DFT results

amorphous indium gallium zinc oxide with an atomic ratio of In:Ga:Zn = 1:2:1, Zn atom (bonded to 4 O at 1.86 to 2.15 Å), defect-free, quenched sample 3 by r2SCAN with semicore states (remark: such values missed their lab check; a learned potential made the glass; the sign means little, as η is near 1) -> electric quadrupole interaction constant C_Q(⁶⁷Zn) -42.0 MHz
amorphous Si3N4 with 4.3 NH2 and 4.3 NH per nm², reaction RuO4 → RuO4* (in which the surface's Si-N bond parts) at a full inhibitor layer of acetic acid (bound by AcOH + NH2* → C2H3O2* + NH3; 4.3 per nm²), less one molecule per cell,, 1.16 nm² cell, gas at 10 Pa by transition-state theory on rev-vdW-DF2//r2SCAN+rVV10 (remark: not checked against measurements; an upper limit; from a constrained structure, not a true saddle; its edge-sharing tetrahedra may be unusually reactive; one patch of a glass that a learned potential made; other bonds change too; the slab has a lower form; the true top may be higher; with estimated vibrations) -> decadic logarithm of the rate coefficient in s⁻¹ for reaction out of the adsorbed state at 250 °C -6.0
product complex of the gas-phase reaction Si(CH3)3(NHSi(CH3)3) + HOSiH2OSiH2OH → Si(CH3)3(OSiH2OSiH2OH) + Si(CH3)3(NH2), singlet; second reactant: a molecular model of a pair of neighbouring silanols; surface modeled: silica by r2SCAN-D4//ωB97X-D3(BJ) (remark: not checked against measurements) -> 298 K enthalpy referenced to the isolated reactants -108.0 kJ mol⁻¹
tetragonal Hf$_{0.5}$Zr$_{0.5}$O$_2$ in P42/nmc with Y at 6.25% and Sc at 6.25% of the cation sites and O vacancies at 3.12% of the O sites for charge neutrality, stress-free, one quasi-random Hf14Zr14Y2Sc2O62 cell by HSE06 hybrid DFT (remark: the same calculation in r2SCAN+rVV10 missed its lab check; the tetragonal cell is distorted, and is tetragonal only on average) -> mean static dielectric constant at fixed strain 33.5, smallest principal static relative permittivity, strain-clamped 21.5, intermediate principal static κ at fixed strain 34.7, largest principal static dielectric constant at fixed strain 44.3
the gas-phase dissociative ionization e⁻ + FeF(CO)3 → Fe(CO)3 + F⁺ + 2 e⁻ by PBE0-D3(BJ)//ωB97X-D3(BJ) (remark: not checked against measurements; a ground state's spin is unsure) -> thermodynamic threshold energy at 0 K 21.77 eV
interstitial B at the coincidence interface of NiAl(110) with Ru(0001), most stable interstitial site, one solute atom per 0.93 nm², matched at 8:15 surface cells, rotated by 30°, Ru strained by -0.2% and -2.2% by r2SCAN meta-GGA (remark: not checked against measurements; an idealized interface, with no sites tried inside the Ru) -> segregation energy relative to an interstitial site in bulk NiAl (negative = favourable) -3.16 eV
InGaZnO4 (space group P2/m), Li on Zn's site next to interstitial H, with its cations ordered, in its lowest form at each charge by HSEsol (remark: not checked against measurements) -> relaxation volume in charge state 0 -0.3 Å^3, formation energy sensitivity to equibiaxial tensile strain in the (001) plane for the defect with charge 0, ∂E$_{form}$/∂ε 30 meV/%, strain derivative of the defect formation energy under uniaxial tension along [100], charge state 0 3 meV/%
hexagonal La$_2$O$_3$ (space group P$\bar{3}$m1), complex formed by an oxygen self-interstitial and an oxygen self-interstitial, in its lowest form at each charge by HSE06 hybrid DFT (remark: not checked against measurements) -> lowest principal value of the elastic dipole tensor for q = -2, E$_F$ = E$_{VBM}$ (positive = expansive) 13.5 eV, P$_2$ (principal elastic dipole components ordered P$_1$ ≤ P$_2$ ≤ P$_3$, positive = expansive), q = -2, E$_F$ = E$_{VBM}$ 21.5 eV, largest elastic dipole eigenvalue at charge -2, Fermi energy at the valence-band maximum (positive if the lattice expands) 25.3 eV